DFT results

At the PBEsol level, Mn4Pd (space group I4/mmm) (remark: not the ground state) shows a mass per unit volume of 9.530 g/cc, a nearest-neighbor distance averaged over all atoms of 2.453 Å, an a-axis lattice constant of 2.538 Å, a unit-cell parameter c of 17.65 Å and an average distance from the Mn site to its 14 nearest neighbors of 2.637 Å.